- cubic Cu (space group #225), adsorbed Br* on the (111) facet, stepped (557) without reconstruction, close-packed A step with fourfold microfacet, 12.4 Å terrace width, 7.6 Å of step per Br: DFT-PBEsol (remark: the same calculation in r2SCAN+rVV10 missed its lab check) terrace-to-step segregation energy (lowest-energy site on each, positive for enrichment at steps) 0.27 eV, change in step energy per unit length on moving Br from the terrace to the step -35 meV/Å, base-10 logarithm of the occupation of the most favourable step site relative to the most favourable terrace site (dilute Boltzmann approximation, 25 °C) 4.5, base-10 logarithm of the occupation of the most favourable step site relative to the most favourable terrace site (dilute Boltzmann approximation, 200 °C) 2.8, base-10 logarithm of the occupation of the most favourable step site relative to the most favourable terrace site (dilute Boltzmann approximation, 400 °C) 2.0
- Ru (space group P63/mmc), adsorbed atomic B on the (0001) surface, unreconstructed, with the B step (close-packed, with a triangular microfacet), on the vicinal (01-19) surface with terraces 10.5 Å wide on average, between A and B steps in turn, one B per 8.1 Å of step: RPBE on rescaled PBEsol geometries (remark: the same calculation in r2SCAN+rVV10 missed its lab check) terrace-to-step segregation energy (lowest-energy site on each, positive for enrichment at steps) 0.23 eV, change in step energy per unit length on moving B from the terrace to the step -28 meV/Å, base-10 logarithm of the occupation of the most favourable step site relative to the most favourable terrace site (dilute Boltzmann approximation, 25 °C) 3.9, base-10 logarithm of the occupation of the most favourable step site relative to the most favourable terrace site (dilute Boltzmann approximation, 200 °C) 2.4, base-10 logarithm of the occupation of the most favourable step site relative to the most favourable terrace site (dilute Boltzmann approximation, 400 °C) 1.7
- cubic Co (space group #225), foreign Sn atom on the (111) crystal face, (332) vicinal, no reconstruction, step B (close-packed, triangular microfacet), 11.3 Å terraces, 1 Sn/7.3 Å of step: DFT-PBEsol (remark: the same calculation in r2SCAN+rVV10 missed its lab check) terrace-to-step segregation energy (lowest-energy site on each, positive for enrichment at steps) 0.39 eV, change in step energy per unit length on moving Sn from the terrace to the step -54 meV/Å, base-10 logarithm of the occupation of the most favourable step site relative to the most favourable terrace site (dilute Boltzmann approximation, 25 °C) 6.7, base-10 logarithm of the occupation of the most favourable step site relative to the most favourable terrace site (dilute Boltzmann approximation, 200 °C) 4.2, base-10 logarithm of the occupation of the most favourable step site relative to the most favourable terrace site (dilute Boltzmann approximation, 400 °C) 3.0
- cubic Mo (space group #229), foreign Au atom on the (110) crystal face, on unreconstructed stepped (5 4 $\bar{1}$) with 11.5 Å terraces and step edges parallel to [1$\bar{1}$1], one Au every 8.1 Å along the step direction: RPBE on rescaled PBEsol geometries (remark: the same calculation in r2SCAN+rVV10 missed its lab check; a single point with large forces left, so relaxing it would change the energy) terrace-to-step segregation energy (lowest-energy site on each, positive for enrichment at steps) 0.26 eV, change in step energy per unit length on moving Au from the terrace to the step -31 meV/Å, base-10 logarithm of the occupation of the most favourable step site relative to the most favourable terrace site (dilute Boltzmann approximation, 25 °C) 4.4, base-10 logarithm of the occupation of the most favourable step site relative to the most favourable terrace site (dilute Boltzmann approximation, 200 °C) 2.7, base-10 logarithm of the occupation of the most favourable step site relative to the most favourable terrace site (dilute Boltzmann approximation, 400 °C) 1.9